First-principles data

HSE06 predicts that Pt on the Si site (Pt(Si)) in quartz (silicon(IV) oxide) [P3_221] (in its lowest form at each charge) (remark: the spin is unsure; the supercell may bias an open shell's anisotropy; not checked against measurements) has a transition level above the valence band top at a hydrostatic volume change of -1.5% (+1/0) of 1.321 eV, a transition level above the valence band top at a hydrostatic volume change of +1.5% (+1/0) of 1.156 eV, a transition level above the valence band top at -2% biaxial strain in the (001) plane (+1/0) of 1.509 eV, a transition level above the valence band top at +2% biaxial strain in the (001) plane (+1/0) of 0.988 eV, a transition level above the valence band top at -1% strain under uniaxial stress along [100] in the most favourable orientation (+1/0) of 1.291 eV and a transition level above the valence band top at +1% strain under uniaxial stress along [100] in the most favourable orientation (+1/0) of 1.189 eV.
ωB97M-V/SMD//B3LYP-D4 predicts that the initial intermediate in aqueous-phase Ti–O bond breaking by HCl in the Ti(OH)2F–OTi(OH)3 cluster model of TiO2 (3 further explicit waters, etchant at 1 mol/L, its parts already together, a path on which the metal first binds the new group; at this point: with the bond whole and a new group other than water on the metal) has a Ti-O Wiberg bond order (bond to the leaving group) of 1.05, an intrinsic atomic orbital charge on the central Ti of 1.46 e, an intrinsic atomic orbital charge on the leaving O of -0.73 e and a Ti-Cl Wiberg bond order (new bond) of 0.65.
r2SCAN predicts that Nb on Hf's site in monoclinic HfO2 [P21/c] (charge +1) has a Bader charge of O (one atom 1.9 Å from the defect's centre) of -1.22 e, a Bader charge of O (one atom 2.0 Å from the defect's centre) of -1.23 e, a Bader charge of O (mean over 2 atoms 2.1 Å from the defect's centre, the lower in value of 2 sorts there) of -1.31 e, a Bader charge of O (one atom 2.1 Å from the defect's centre, the higher in value of 2 sorts there) of -1.25 e, a Bader charge of O (mean over 2 atoms 2.2 Å from the defect's centre) of -1.33 e and a Bader charge of Hf (one atom 3.3 Å from the defect's centre) of 2.65 e.
ωB97M-V//ωB97X-D3(BJ) gives the gas-phase dissociation Al(MeCp)Me2⁻ (rearranged) → AlMe2⁻ + MeCp (remark: not checked against measurements; the ion is at best metastable) a dissociation energy at 0 K of 2.36 eV.
r2SCAN gives a Zn atom (bonded to 4 O; 3.83 Å from the defect) at an O vacancy (charge 0; the missing O was bonded to 1 In, 1 Ga and 2 Zn; nearest metals Ga at 1.4 Å, Zn at 1.4 Å, In at 2.5 Å, Zn at 2.7 Å and Zn at 3.4 Å) in amorphous InGaZnO_x (In/Ga/Zn molar ratio 1/3/2) (remark: not checked against measurements; a learned potential made the glass; with the core hole its sign may differ) an initial-state Zn 1s binding-energy shift (relative to its element's mean in the defect-free film) of -0.09 eV and an initial-state Zn 1s binding-energy shift (relative to the same atom without the defect) of 0.13 eV.
r2SCAN+rVV10//rev-vdW-DF2 gives Ir(CH2CHCH2)3* → Ir(CH2CHCH2)2(CH2CHCH)* + H* on Ir(211) (remark: this method puts whole depositions too far uphill) a reaction energy (each species adsorbed separately) of -0.82 eV.
rev-vdW-DF2 predicts that atomic silicon overlayer on the platinum (111) surface (1.29 nm² cell) (remark: the surface itself rearranges) has a work function (11.7 per nm²) of 4.74 eV, a mean Bader charge per adsorbate (11.7 per nm²) of 0.63 e, a work function (14.8 per nm²) of 4.55 eV and a mean Bader charge per adsorbate (14.8 per nm²) of 0.49 e.
HSE06 gives P on the O site (P(O)) in rutile titanium(IV) oxide (with the pure elements as reservoirs) (remark: an unsure finite-size correction; not checked against measurements) a formation energy with Fermi level in mid gap of -4.00 eV, a most stable charge with Fermi level in mid gap of 7 e and a formation energy with Fermi level at valence band top (charge +7) of -15.93 eV.
transition-state theory on r2SCAN+rVV10 gives butanethiol adsorbed on 4H-SiC(0001), with one OH on each top Si atom (0.98 nm² cell) (remark: not checked against measurements; on the hexagonally stacked one of this polytype's two terraces) a log10 of the rate constant of molecular desorption in s⁻¹ (150 °C) of 12.1.
transition-state theory on r2SCAN+rVV10 predicts that the reaction Ru(tmm)(CO)3 → Ru(tmm)(CO)2* + CO (Ru(tmm)(CO)3 = tricarbonyl(trimethylenemethane)ruthenium) at a full inhibitor layer of (dimethylamino)trimethylsilane (bound by SiMe3(NMe2) + H* → SiC3H9* + C2H7N; 2.5 per nm²) on amorphous Si2N2O surface terminated with 1.7 NH2, 3.4 OH and 3.4 NH groups per nm² (1.18 nm² cell, gas at 10 Pa) (remark: not checked against measurements; a spectator ligand has slipped on or left its metal; its edge-sharing tetrahedra may be unusually reactive; one patch of a glass that a learned potential made; the slab has a lower form; with estimated vibrations) has a Arrhenius activation energy of desorption of the gaseous product (250 °C) of 0.10 eV, a log10 of the prefactor of desorption of the gaseous product in s⁻¹ (250 °C) of 13.4 and a log10 of the rate constant of desorption of the gaseous product in s⁻¹ (250 °C) of 12.4.
r2SCAN predicts that A15 Nb3Al [Pm-3n] (remark: not checked against measurements; the lattice has imaginary phonons at 295 K in one or more functionals) has a share of the Fermi surface area (open sheets) of 37 %, a share of the Fermi surface area (closed electron pockets) of 54 % and a share of the Fermi surface area (closed hole pockets) of 8 %.
r2SCAN+rVV10 predicts that an M-phase (P21/c) Hf0.5Zr0.5O2 (-111) film with 5 layers of metal ions and vacuum on both sides (Hf and Zr in alternate planes, with 1 NH3 taken up on each face per 44 Å² cell) (remark: not checked against measurements; sensitive to the arrangement of H; the k-mesh can miss a band edge) has an electron affinity (from the bulk band edge, mean of both faces) of 1.42 eV.
PBEsol on r2SCAN geometries gives Mo migration by the vacancy mechanism in Ti [P63/mmc] (on Ti's site, paired with a vacancy of Ti) (remark: not checked against measurements) a solute-vacancy binding energy (positive if they attract) of 0.13 eV.
(RPA+rSE)@PBEsol//r2SCAN+rVV10 predicts that the reaction Cl(surface) + HF(g) → F(surface) + HCl(g) on Si(100)(2×1)-Cl (one Cl atop each dimer atom) with 3.4 F per nm² substituted for Cl (1.18 nm² cell) (remark: r2SCAN+rVV10 missed its lab check on metals) has a mean reaction energy (from zero up to this coverage) of -0.25 eV.
r2SCAN + T-matrix and Boltzmann transport gives Hf on the Mg site (Hf(Mg)) in rock-salt magnesium monoxide (charge +2, no free-carrier scattering, 1e20 defects/cm³) (remark: this method missed its lab check on dopants that give free carriers) a mean phonon-defect scattering rate from the mass change alone (2 THz) of 8.5 ns⁻¹, a mean phonon-defect scattering rate from the mass change alone (3 THz) of 320 ns⁻¹, a mean phonon-defect scattering rate from the mass change alone (4 THz) of 230 ns⁻¹, a mean phonon-defect scattering rate from the mass change alone (6 THz) of 48 ns⁻¹, a mean phonon-defect scattering rate from the mass change alone (8 THz) of 27 ns⁻¹ and a mean phonon-defect scattering rate from the mass change alone (12 THz) of 22 ns⁻¹.
HSE06 (partly with r2SCAN force constants) + T-matrix and Boltzmann transport predicts that a N interstitial (N(i)) in diamond (carbon) (charge +1, no free-carrier scattering) (remark: the same calculation in r2SCAN missed its lab check on dopants that give free carriers; from a small supercell, whose images affect the defect strongly) has a lattice thermal conductivity at 300 K (1e17 defects/cm³) of 2590 W/(m K), a lattice thermal conductivity at 300 K (1e18 defects/cm³) of 2390 W/(m K), a lattice thermal conductivity at 300 K (1e19 defects/cm³) of 1570 W/(m K) and a lattice thermal conductivity at 300 K (1e20 defects/cm³) of 584 W/(m K).
r2SCAN+rVV10//rev-vdW-DF2 predicts that the reaction cyclo[CH(SiCl2)CHCHCHCH]* → cyclo[CH(SiCl)CHCHCHCH]* + Cl* on Si-terminated NbSi2(10-12) (remark: not checked against measurements) has a reaction energy (each species adsorbed separately) of -0.27 eV.
r2SCAN+rVV10 predicts that wurtzite-type AlN with lutetium substituted on 41.7% of the cation sites (stress-free, one quasi-random Al28Lu20N48 cell, uniform polarization reversal through the layered hexagonal structure) has a mean travel of the anions relative to the cations of 1.073 Å and an effective charge of an anion over its travel of -3.02 e.
LAK gives a Ta vacancy in a stack of monoclinic HfO2(001) between TaN(001) electrodes (in the electrode's outer plane at interface 1, at a site bonded to 4 N + 1 O, 7.5×10¹³ per cm²) (remark: one site in one model; includes another atom's leaving its site; another form of the defect shifts it differently; includes a wider rearrangement of the stack; only its sign was checked against measurements) a shift of the electron barrier (positive if the effective work function rises) of -0.12 eV.
r2SCAN+rVV10 gives tetragonal (P42/nmc) ZrO2 with Ca on 3.12% of the cation sites and compensating vacancies on 1.56% of the O sites (clamped to the polar phase's (111) plane at -3% biaxial strain, in its own lowest orientation, one quasi-random Zr31CaO63 cell) (remark: the tetragonal cell is distorted, and is tetragonal only on average) a mean Bader charge of Ca of 1.58 e, a mean Bader charge of Zr of 2.68 e and a mean Bader charge of O of -1.34 e.
ωB97X-D3(BJ) predicts that gaseous MoCl5(NHMe2)⁺ (singlet, cation of: pentachloro(dimethylamine)molybdenum) (remark: a ground state's spin is unsure) has a shortest Mo-Cl distance (center to ligand) of 2.175 Å, a longest Mo-Cl distance (center to ligand) of 2.246 Å, a Mo-N distance of 2.340 Å, a smallest Cl-Mo-Cl angle of 88 degrees, a largest Cl-Mo-Cl angle of 165 degrees and a smallest Cl-Mo-N angle of 79 degrees.
PBE0-D3(BJ) predicts that the gas-phase reaction CoCl2(NCMe) → CoCl2 + MeCN (NCMe: acetonitrile) (remark: this method missed its lab check) has a bond dissociation enthalpy at 298 K of 81.9 kJ/mol and a reaction entropy at 298 K and 1 bar of 102 J/(mol K).
r2SCAN+rVV10 gives a short-circuited Al(111)/wurtzite GaN(0001)/Al(111) capacitor (8 cation planes thick, fcc Al strained to fit the film, single domain) (remark: not checked against measurements) a lower principal strain of the electrode to fit the film (positive if tensile) of -2.2 % and a higher principal strain of the electrode to fit the film (positive if tensile) of -2.2 %.
r2SCAN ΔSCF on r2SCAN+rVV10 geometries predicts that an F atom (bonded to C; one of 7 alike) of intact adsorbed octafluorocyclobutane on bare (0001) surface of α-Al2O3 (coverage 0.73 per nm²) (remark: its lab check passed, but had no case like this; less sure, as electrons probably drifted into a level that the hole pulls down) has a core-level F 1s binding energy (from the vacuum level of the adsorbate-free surface, calibrated to one measured line) of 694.67 eV.